First-principles data

an Al dangling bond (backed by three N) with Zn in place of the Al near the interface of Si3N4 on the polar faces of Al0.25Ga0.75N, 0.7 Å into the Al0.25Ga0.75N from interface 1, the metal face, (0001), of Al0.25Ga0.75N against Si3N4 / DFT-HSE06 (remark: one site in one model; a hybrid's energy for a metal is a doubtful reference; not checked against measurements) / passivation reaction energy (negative if exothermic) exchanging atoms with hcp Zn and fcc Al (Fermi level at mid-gap of Al0.25Ga0.75N) 1.96 eV